{"compound": "PbFCl-type CaHCl", "space_group": "P4/nmm", "system": "O substituting for Cl, 1 in 16", "method": "AM05", "remark": "doubtful: it includes the strain energy of another functional's geometry", "substitution energy [eV]": 1.98}
{"compound": "SiGe", "space_group": "Pnnm", "method": "PET-OMat-S (machine-learned potential)", "volume [Å³/atom]": 21.9}
{"compound": "intermetallic CoFe (110) surface", "space_group": "Pm-3m", "system": "4.0 Å film", "method": "r2SCAN meta-GGA", "work function [eV]": 4.68}
{"compound": "Br1 Cl5 Cs2 Ni1", "space_group": "I4mm", "system": "I substitutional on Cl (I(Cl)) (site 1 of 2), 20% I", "method": "r2SCAN meta-GGA", "onset of strong absorption (10 per μm) [eV]": 1.511, "refractive index at 193 nm": 1.897, "extinction coefficient at 193 nm": 0.047}
{"compound": "δ′-dititanium nitride", "system": "As substitutional on Ti (As(Ti)), 1 in 20", "method": "vdW-DF2", "density of states within about 0.4 eV of the Fermi level [states/eV per atom]": 0.596}
{"compound": "PbS2 (lead(IV) sulfide)", "system": "(010) slab, about 10 Å thick, with Sn for the outermost Pb", "method": "rMS-RPBEl", "ionization energy [eV]": 4.29}
{"compound": "intermetallic TaRhCo4", "space_group": "F-43m", "system": "Cu substitutional on Co (Cu(Co)), 1 in 16", "method": "r2SCAN meta-GGA", "density of states within about 0.4 eV of the Fermi level [states/eV per atom]": 0.952, "spin polarisation near the Fermi level [%]": -55.06, "net spin moment of the cell [μB]": 26.16, "largest spin moment on one atom [μB]": 1.871}
{"compound": "Ti2SnO6", "space_group": "P-31m", "system": "(10-10) surface, 13.0 Å film", "method": "HSE06 hybrid DFT", "calculated band gap [eV]": 3.30}
{"compound": "AuCuNi3Sn2", "space_group": "Cm", "system": "(010) surface, 9.8 Å film", "method": "N12", "density of states within about 0.2 eV of the Fermi level [states/eV per atom]": 0.640}
{"compound": "Br1 Cl1 Zr1", "system": "neutral Cl vacancy (V(Cl)) in a sheet, 36-atom cell", "method": "HSE06 hybrid DFT", "electron affinity [eV]": 3.63}
{"compound": "ordered Sc0.25In0.5Ga0.25N", "space_group": "Cm", "system": "Zr substitutional on Sc (Zr(Sc)), 1 in 4", "method": "DFT (PBEsol)", "substitution energy [eV]": 1.27}
{"compound": "intermetallic Co6Fe3Al2In", "space_group": "Immm", "method": "MACE-MPA-0 (machine-learned potential)", "bulk modulus [GPa]": 202}
{"compound": "Ta2Mo2C3", "space_group": "C2/m", "system": "(001) surface, 5.2 Å film", "method": "PBEsol+DMFT", "largest lasting moment of a d shell in the paramagnet [μB]": 0.142, "largest instantaneous moment of a d shell [μB]": 1.758, "mass enhancement of the quasiparticles": 1.114}
{"compound": "cation-ordered rock-salt lithium orthoniobate", "system": "Sn substitutional on Nb (Sn(Nb)), 1 in 4", "method": "DFT (PBEsol)", "net spin moment of the cell [μB]": 0.999, "largest spin moment on one atom [μB]": 0.163}
{"compound": "CoPd3Ni4", "space_group": "I4/mmm", "method": "DFT (PBEsol)", "calculated band gap [eV]": 0.00}
{"compound": "calcium gallium iodide (CaGaI3)", "space_group": "C2/m", "method": "DFT (PBEsol)", "remark": "without LO-TO splitting", "top optical phonon [cm-1]": 191}